Calculations on orthorhombic Y3TaO7 [Cmcm] (+4.5% [001]/[100] shear strain) with GGA-PBEsol yield a harmonic mean of the directional hole effective masses of 1.793 m₀, an energy relative to the unstrained structure of 8.156 meV atom⁻¹ and a τ of 4.469 GPa.
With rev-vdW-DF2, we obtain for monoclinic CdSbO2F [P21/m] (-2% strain applied along the [010] axis) a harmonic mean of the directional hole effective masses of 0.876 m₀, an energy relative to the unstrained structure of 1.805 meV atom⁻¹ and a uniaxial tensile stress (negative in compression) of -1.825 GPa.
With GGA-PBEsol, we obtain for trigonal CsGeSbCl6 [P312] (remark: doubtful) a harmonic mean of the directional hole effective masses of 7.452 m₀.
Calculations on rhombohedral Al6BAs7 [R3m] (in the unit cell of Al6BP7) with GGA-PBEsol yield a harmonic mean of the directional hole effective masses of 0.262 m₀.
Calculations on rhombohedral LiCa2AgCl6 [R3] (at p = 0.5 GPa) with GGA-PBEsol (remark: doubtful) yield a harmonic mean of the directional hole effective masses of 3.456 m₀.
With rev-vdW-DF2, we obtain for rhombohedral PAt3 [R-3] a harmonic mean of the directional hole effective masses of 0.677 m₀, a Voigt–Reuss–Hill shear modulus of 10.14 GPa, a Hill Young's modulus E_H of 24.35 GPa, a C11 of 34.38 GPa and a C12 of 6.41 GPa.
With LDA, we obtain for orthorhombic HCl [Pnma] a harmonic mean of the directional hole effective masses of 1.187 m₀.
With LDA, we obtain for monoclinic KAgHgS2 [C2/m] (remark: doubtful) a harmonic mean of the directional hole effective masses of 0.193 m₀.
Calculations on triclinic C18H10Cl2O2Se2 [P-1] with r²SCAN+D3(BJ)-ATM yield a harmonic mean of the directional hole effective masses of 5.983 m₀.
With OFR2, we obtain for monoclinic P2OS2 [C2/m] a harmonic mean of the directional hole effective masses of 1.098 m₀.
With OFR2, we obtain for monoclinic C4H8N2O4 [C2/m] (+3.6% [100]/[010] shear strain) (remark: doubtful) a harmonic mean of the directional hole effective masses of 5.912 m₀.
Calculations on orthorhombic AgAlS2 [Pna21] (-1.5% strain applied along the [001] axis) with optB88-vdW (remark: doubtful) yield a harmonic mean of the directional hole effective masses of 1.432 m₀.
Calculations on trigonal InCuTiCl6 [P312] (+1.5% biaxial (0001) strain at constant perpendicular cell length) with GGA-PBEsol (remark: doubtful: the gap is so narrow that the bands may be inverted) yield a harmonic mean of the directional hole effective masses of 0.980 m₀.
With LDA, we obtain for HfNb2WO10 [P4] (at 10 GPa) (remark: doubtful) a harmonic mean of the directional hole effective masses of 0.578 m₀.
Calculations on C6H8N2O2 [P21/c] (-1.2% biaxial strain in the (001) plane) with r²SCAN+D3(BJ) yield a harmonic mean of the directional hole effective masses of 2.770 m₀.
With LDA, we obtain for hexagonal SnAt2 [P63mc] a harmonic mean of the directional hole effective masses of 0.470 m₀.
Calculations on Li2Al2GeO6 [C2/m] with r²SCAN yield a harmonic mean of the directional hole effective masses of 2.054 m₀.
Calculations on tetragonal CsCu2P [I41/amd] with GGA-PBEsol (remark: doubtful) yield a harmonic mean of the directional hole effective masses of 0.786 m₀.
With r²SCAN, we obtain for rhombohedral Ga5AlN4P2 [R3] a harmonic mean of the directional hole effective masses of 0.487 m₀.
With SCAN, we obtain for chalcopyrite AgGaS2 [I-42d] a harmonic mean of the directional hole effective masses of 0.502 m₀ and a median energy of optical excitations of 6.000 eV.
Calculations on BeFeSi [I4mm] with mBJ yield a harmonic mean of the directional hole effective masses of 0.361 m₀.
Calculations on monoclinic Al7P6Sb [Cm] (at p = 2 GPa) with MS2 yield a harmonic mean of the directional hole effective masses of 0.367 m₀.
Calculations on RbAlP [C2/m] (-0.8% uniaxial strain along [010]) with GGA-PBEsol yield a harmonic mean of the directional hole effective masses of 0.479 m₀, an energy relative to the unstrained structure of 0.370 meV atom⁻¹ and a uniaxial tensile stress (negative in compression) of -0.530 GPa.
With HISS, we obtain for monoclinic C6H4N2O4 [P21/c] (remark: doubtful) a harmonic mean of the directional hole effective masses of 3.590 m₀.